First-principles data

crystalline GaSb (F-43m) containing 6.25 Si_Sb impurities per hundred Sb sites (1.1×10²¹ cm⁻³), ordered neutral dopants, r2SCAN+rVV10 lattice parameters of the pristine host, spin-orbit coupling neglected by r2SCAN (remark: the same calculation in HSE06 missed its lab check) → blue shift of the absorption edge 0.708 eV, optical effective mass of holes m*$_{opt}$ 0.352 mₑ, unscreened Drude plasma energy 2.07 eV
hexagonal Ti$_5$Si$_3$ [P6$_3$/mcm], O interstitial complexed with a Ti vacancy (O$_{\mathrm{i}}$–V$_{\mathrm{Ti}}$), vacant Ti site, Wyckoff position 4d by PBEsol + defect scattering theory (remark: not checked against measurements; only the initial slope, as a whole at.% may add far less; only metastable, as the same atoms are lower as a pair) → isotropic average of the dilute-limit defect resistivity per at.% 115 μΩ cm per at.%
anatase-type TiO$_2$ with a clean exposed (101) plane, ordered monolayer of the alcohol C10H5F17O (R-OH → RO* + H*, R = 1H,1H,2H,2H-perfluorodecyl, H* on a surface anion) by r²SCAN+rVV10 on rev-vdW-DF2 geometries (remark: this kind of calculation missed its lab check; at one density or more, protons moved, so the layer isn't quite the equation's product) → surface density that minimises the energy per adsorbed molecule (2.07, 2.58 and 3.45 compared) 2.58 molecules/nm²
gas-phase protolysis Ru(Me-amd)2(CO)2 + H2O2 → Ru(Me-amd)(OOH)(CO)2 + HMe-amd, HMe-amd: N,N'-dimethylacetamidine, Me-amd: N,N'-dimethylacetamidinate by ωB97X-D3(BJ) → distance between the Ru and N atoms of the reacting bond in the first reactant 2.09 Å, Ru-N Mayer BO (reacting bond, reactant 1) 1.02, net charge on the Ru atom in reactant 1 by Hirshfeld partitioning 0.42 e, length of the hydrogen–oxygen bond that reacts in the second reactant 0.97 Å, second-reactant Mayer bond order for the H–O bond that undergoes reaction 0.98